DFT results

bare Si0.5Ge0.5(100) in the p(2×2) buckled-dimer reconstruction, etch step (*Ge)(*Si)(*SiI)GeI → (*Ge)(*Si)GeI2 + *Si (I moving from its neighbour; once the site has reacted with 1 I2), 1.22 nm² supercell
functional: r2SCAN+rVV10
remark: its k-points omit Γ, so the gap may be too wide; one random arrangement of the alloy; other bonds change too; the saddle covers only a later part of the step
calculated energy gap Eg of the thin slab with its surface states at the transition state: 0.68 eV

low-cristobalite SiO2(101) carrying 4.9 single (Q³) SiOH groups per 100 Å², reaction O-Al(NMe2)2* + NH3 → O-Al(NH2)(NMe2)* + HNMe2 (co-reactant's ligand exchange; following O-H* + Al(NMe2)3 → O-Al(NMe2)2* + HNMe2; the grafted Al is bonded to one O and one OH of the surface), 1.63 nm² surface cell
functional: HSE06-D3(BJ)//r2SCAN+rVV10
remark: the saddle covers only a later part of the step
calculated band gap Eg of the thin slab with surface states at the transition-state geometry: 4.36 eV

β-phase Si3N4 (10-10) surface functionalized with NH2 at 4.5 groups/nm² and NH at 4.5 groups/nm², etch step (*N)2Si(OH)2 + H2O(g) → (*N)Si(OH)3 + *NH (H2O breaking the Si-N back bond; once the site has reacted with 1 H2O), 1.32 nm² supercell
functional: HSE06-D3(BJ)//r2SCAN+rVV10
calculated initial thin-slab band gap including surface states: 4.92 eV
slab valence band maximum (VBM) including surface states, relative to vacuum, before reaction: -5.85 eV
E_LUMO (slab, before reaction, vs. vacuum): -0.93 eV
calculated energy gap Eg of the thin slab with its surface states at the transition state: 5.04 eV
calculated post-reaction thin-slab bandgap (products adsorbed, surface states included): 4.98 eV

Si(110), with one H on each top Si atom, etch step (*Si)(*SiH)2Si• + Cl2(g) → (*Si)(*SiH)2SiCl + Cl(g) (the dangling bond taking Cl from Cl2), 1.25 nm² cell
functional: HSE06-D3(BJ)//r2SCAN+rVV10
remark: its k-points omit Γ, so the gap may be too wide
calculated initial thin-slab band gap including surface states: 1.57 eV
slab valence band maximum (VBM) including surface states, relative to vacuum, before reaction: -5.28 eV
E_LUMO (slab, before reaction, vs. vacuum): -3.71 eV

hydroxylated monoclinic HfO2(001), with 7.6 bridging OH per nm², reaction O-H* + TiCl4 → O-TiCl3* + HCl (first ligand exchange), 1.06 nm² cell
functional: HSE06-D3(BJ)//r2SCAN+rVV10
calculated band gap of the thin slab before the reaction step (surface states included): 5.93 eV
highest occupied orbital energy E_HOMO of the unreacted slab (vacuum level at zero): -7.85 eV
pre-reaction slab LUMO (vs. vacuum): -1.92 eV
calculated thin-slab band gap including surface states after the reaction and removal of any gaseous product: 4.72 eV
position of the slab's highest filled level on the vacuum scale following the reaction and release of any volatile product: -8.67 eV
lowest unoccupied energy level of the product slab with respect to vacuum, without any gaseous by-product: -3.95 eV